First-principles data

Br/Ge(100) at a coverage of 4.7 nm⁻² (substrate initially bare with p(2×2) buckled dimers), recoil ejection of Br from the surface, kick along the outward normal to the Br atom, which has 1 Br-Ge bond to the surface and is outermost, 1.28 nm² cell at 0 K; r2SCAN; bond length d_Br–Ge to the substrate before the impulse: 2.32 Å; initial Bader charge of the Br recoil atom: -0.41 e